Calculated properties

At the SevenNet-l3i5+D3(BJ) (machine-learned potential) level, ilmenite-type ZnSnO3 (R-3, #148) (ε_biax = +1% in the (10-10) plane, all other strains zero) shows an energy relative to the unstrained cell of 2.371 meV/atom and a mean in-plane stress, positive in tension of 3.167 GPa.
At the DFT-PBE level, Pr5Cr2Sb (I4/mcm, #140) shows a formation energy of -0.04 eV per atom.
According to PET-MAD-S 1.6 (machine-learned potential), ZrGe2SiO8 (Immm) has a volume of 9.9 Å³ per atom.
At the PET-OMAD-S (machine-learned potential) level, NbWV2Ge8 (Pmmm, #47) shows a lowest optical phonon at the zone centre (negative if imaginary) of 110.2 cm⁻¹.